Calculated properties

Al (Fm-3m), +1.12% shear strain between [001] and [110] by PBEsol -> phonon-limited resistivity at 300 K 2.4 μΩ cm; vs measured: unstrained Al (fcc, Fm-3m): resistivity 2.7 μΩ cm (bulk)